Calculated properties

1. NiCo2PtSi4 in Pm, No. 6: MACE-MPA-0 (machine-learned potential) enthalpy of formation -0.6 eV atom⁻¹
2. Hf2CSi in Pmmn, No. 59: PET-OMat-S (machine-learned potential) enthalpy of formation -0.7 eV atom⁻¹